Computed values

r2SCAN predicts that Pt₄Mg₇Ca₃ (#12) has a shear modulus of 27 GPa and a Young's modulus of 70 GPa.
Measurements on CO2 (solid, Pa-3) find a Young's modulus of 13.12 GPa (80 K). r²SCAN+rVV10 predicts that CO2 (P42/mnm) has a shear modulus of 6 GPa and a Young's modulus of 14 GPa.